[DFT (r2SCAN)] Y3Ga2SnGe in No. 8: density of states within about 0.4 eV of the Fermi level = 0.529 states/eV per atom, shear modulus (Hill average) = 44.86 GPa, Young's modulus (Hill average) = 112.3 GPa, energy of mixing from Y3Ga2Ge2 and Y3Ga2Sn2 in the C2/m structure = 6.228 meV/atom, Poisson's ratio (Hill average) = 0.252, longitudinal speed of sound in a polycrystal = 4.726 km/s
[DFT (r2SCAN)] Rb2PdO2 in No. 71: hole mass (harmonic mean over directions) = 1.780 m_e
[hybrid DFT (HSE06)] RbVBr3, film with its surfaces parallel to the (10-10) planes, thickness: approx. 13 Å: net magnetic moment = 0.60 μB per atom
[HISS] double perovskite Sr2AlTaO6 in No. 225, ruthenium incorporated on the tantalum sublattice, on 1 of 4 sublattice sites: calculated gap between filled and empty levels = 3.678 eV, net spin moment of the cell = 3 μB, largest spin moment on one atom = 1.890 μB
[DFT-PBEsol] CuSbTe in No. 198, selenium incorporated on the tellurium sublattice, on 1 of 8 sublattice sites: substitution energy = -0.18 eV
[DFT (r2SCAN)] K2PdNiH6 in No. 164, (11-20) face, 11.2 Å thick film: work function = 2.32 eV
[SOGGA] SrV3O8 in C2/m, (110) surface, 9.3 Å film: net magnetic moment = 0.08 μB per atom
[vdW-DF2] TiCoSi in P31m, W substituting for Si (next to 6 Co and 3 Ti), 1 in 9: substitution energy = 2.27 eV
[rev-vdW-DF2] Sr2FeO3Br in No. 129, isolated sheet, 1 monolayer: net magnetic moment = 0.60 μB per atom
[hybrid DFT (HSE06)] CaPtAs in P-6m2, (11-20) surface, 6.3 Å film: work function = 3.65 eV
[DFT (r2SCAN)] Rb4PtP2 in No. 12: calculated band gap = 0.00 eV
[hybrid DFT (HSE06)] AuCu5Ga2 in No. 139, neutral antisite gold on the copper sublattice (next to 2 Au, 6 Cu and 4 Ga), 32-atom simulation cell, with respect to the elemental phases (remark: doubtful: it includes the strain energy of another functional's geometry): formation energy = 0.27 eV
[r²SCAN+SOC] BaAg2GaGe in No. 129, (100) face, 4.5 Å thick film (remark: doubtful: it includes the strain energy of another functional's geometry): surface energy = 0.74 J/m²
[optB88-vdW] Mg3RhAl3Si2 in No. 189, (10-10) face, 5.8 Å thick film (remark: doubtful: it includes the strain energy of another functional's geometry): surface energy = 1.03 J/m²
[r²SCAN-L] HfTi2GeO8 in No. 8, indium incorporated on the titanium sublattice (5-fold site), on 1 of 6 sublattice sites (remark: doubtful: it includes the strain energy of another functional's geometry): substitution energy = 6.20 eV
[DFT (r2SCAN)] wurtz-kesterite Ag2ZnSiS4, copper incorporated on the zinc sublattice, on 1 of 4 sublattice sites: net spin moment of the cell = 1 μB, largest spin moment on one atom = 0.292 μB
[DFT-PBEsol] Mg9InGa2 in No. 123, silicon incorporated on the gallium sublattice, on 1 of 8 sublattice sites: density of states within about 0.4 eV of the Fermi level = 0.393 states/eV per atom
[r²SCAN+rVV10] PbAl2ZrO6 in P-3m1, (11-20) surface, 3.4 Å film: surface energy = 0.60 J/m²
[DFT (r2SCAN)] Sc2O in No. 141, (101) face, 11.9 Å thick film: mean distance to the nearest neighbour = 2.161 Å, distance between the film's outermost nuclei = 10.76 Å, shortest distance between two atoms = 2.057 Å
[hybrid DFT (HSE06)] Pb5S2Se2Te in No. 8: calculated widest gap near the Fermi level = 0.846 eV, calculated gap between filled and empty levels = 0.846 eV
[hybrid DFT (HSE06)] Pd2AuSn4 in No. 166: calculated band gap = 0.00 eV
[DFT (r2SCAN)] Mo4InGeC2 in No. 187, (11-20) face, 7.8 Å thick film: density of states within about 0.2 eV of the Fermi level = 0.604 states/eV per atom
[SevenNet-l3i5 (machine-learned potential)] Ba2SrAlO in P4/mmm: shear modulus (Hill average) = 15.79 GPa, Young's modulus (Hill average) = 40.33 GPa, elastic constant C11 = 54.36 GPa, elastic constant C12 = 15.47 GPa, elastic constant C13 = 20.24 GPa, elastic constant C33 = 50.18 GPa
[rev-vdW-DF2] WSi in No. 129, (001) face, 11.2 Å thick film: work function = 4.49 eV
[PET-MAD-S 1.6 (machine-learned potential)] Be2Cu4SnGeS8 in No. 5: bulk modulus = 78 GPa
[HISS] HfTiI6 in No. 162, neutral argon at an interstitial site, 24-atom supercell (remark: doubtful: the cells may differ in a second way, such as a distortion that only some of them made, so their differences needn't come from the stated change): net spin moment of the cell = 6 μB, largest spin moment on one atom = 1.632 μB
[EV93] Sn2PtS5Se, neutral tin-site vacancy (next to 5 S and 1 Se) in a sheet, 27-atom supercell (remark: doubtful): ionization potential = 5.84 eV
[DFT (r2SCAN)] MoAl5 in P6322, Sn substituting for Al (site 2 of 3), 1 in 30: substitution energy = 1.29 eV
[DFT-PBEsol] Sc4PtAu3 in No. 47, neutral antisite gold on the scandium sublattice (next to 6 Au, 2 Pt and 6 Sc), 32-atom simulation cell, with respect to the elemental phases: formation energy = 0.17 eV
[DFT-PBEsol] W2MoAl3N6 in No. 156, neutral nitrogen-site vacancy (site 4 of 6), 48-atom supercell (remark: doubtful): net spin moment of the cell = 0.000 μB
[DFT (r2SCAN)] Nb6WCN6 in No. 8, oxygen incorporated on the nitrogen sublattice (site 3 of 6), on 1 of 12 sublattice sites: density of states within about 0.4 eV of the Fermi level = 0.090 states/eV per atom
[DFT (r2SCAN)] Hf2Cu2Ga in No. 127: density of states within about 0.2 eV of the Fermi level = 0.479 states/eV per atom